{"compound": "hexagonal Al2InP3", "space_group": "P6322, No. 182", "system": "biaxially strained by -3.6% in the (10-10) plane, cell otherwise fixed", "method": "r2SCAN meta-GGA", "remark": "without LO-TO splitting", "highest zone-center phonon frequency [cm-1]": 407}
{"compound": "rhombohedral ordered In0.25Al0.75Sb0.5As0.5", "space_group": "R3m, No. 160", "method": "PET-OMAD-S (machine-learned potential)", "volume [Å³/atom]": 27.3}
{"compound": "Sr2PtAl", "space_group": "R3m", "system": "+1% uniaxial strain along [11-20]", "method": "DFT (PBEsol)", "volume [Å³/atom]": 32.9}
{"compound": "rhombohedral Na2TaBiO6", "space_group": "R3, No. 146", "system": "biaxial ε∥ = +1.6%, (0001) plane", "method": "HSE06 hybrid DFT", "calculated band gap [eV]": 2.55}
{"compound": "tetragonal Cu2YGaSe4", "space_group": "I-42m, No. 121", "system": "fixed Cu2InGaSe4 cell", "method": "DFT (PBEsol)", "remark": "without LO-TO splitting", "highest zone-center phonon frequency [cm-1]": 260}
{"compound": "orthorhombic SrO3", "space_group": "Aea2, No. 41", "method": "SevenNet-0+D3(BJ) (machine-learned potential)", "remark": "without LO-TO splitting", "highest zone-center phonon frequency [cm-1]": 806}
{"compound": "Pd4Au", "space_group": "Immm", "system": "+1% biaxial strain in the (010) plane", "method": "EAM (force field)", "volume [Å³/atom]": 15.2}
{"compound": "tetragonal La3Zn2Al", "space_group": "P4/mmm, No. 123", "method": "r2SCAN meta-GGA", "lattice constant a [Å]": 3.731, "lattice constant c [Å]": 11.58, "density [g/cm³]": 5.916, "mean distance to the nearest neighbour [Å]": 3.259, "mean distance from Al to its 8 nearest neighbours [Å]": 3.299}
{"compound": "Ni2PdSi2", "space_group": "P4/mbm", "method": "r2SCAN meta-GGA", "formation energy [eV/atom]": -0.51}
{"compound": "In7PAs6", "space_group": "R3m", "method": "SevenNet-0+D3(BJ) (machine-learned potential)", "elastic constant C44 [GPa]": 17.84, "Poisson's ratio (Hill average)": 0.332, "Vickers hardness (empirical estimate) [GPa]": 2.985, "longitudinal speed of sound in a polycrystal [km/s]": 3.799, "transverse speed of sound in a polycrystal [km/s]": 1.904, "elastic Debye temperature [K]": 209.6}
{"compound": "tetragonal CeScSi", "space_group": "I4/mmm, No. 139", "system": "biaxial ε∥ = -3%, (001) plane", "method": "DFT (PBEsol)", "remark": "without LO-TO splitting", "highest zone-center phonon frequency [cm-1]": 292}
{"compound": "NaLiRaSnSe4", "space_group": "I-4", "method": "HSE06 hybrid DFT", "calculated band gap [eV]": 2.90}
{"compound": "SrMgAuSiGe", "space_group": "C2221", "method": "r2SCAN meta-GGA", "density of states within about 0.4 eV of the Fermi level [states/eV per atom]": 0.226, "highest zone-centre vibration of the computed cell [cm⁻¹]": 350.3, "energy of mixing from SrMgAuSi2 and SrMgAuGe2 in the I-4m2 structure [meV/atom]": -2.411}
{"compound": "monoclinic Li3PSe3S", "space_group": "Cm, No. 8", "method": "BEEF-vdW", "remark": "doubtful", "mean electron effective mass [m_e]": 1.06}
{"compound": "monoclinic SnPtO4", "space_group": "P2/m, No. 10", "method": "DFT (PBEsol)", "mean electron effective mass [m_e]": 3.36}
{"compound": "monoclinic ordered In0.75Ga0.25As0.75Sb0.25", "space_group": "Pm, No. 6", "method": "r2SCAN meta-GGA", "lattice constant a [Å]": 7.496, "lattice constant b [Å]": 4.316, "lattice constant c [Å]": 7.515, "density [g/cm³]": 5.510, "mean distance to the nearest neighbour [Å]": 2.587, "β of the conventional cell [°]": 109.4}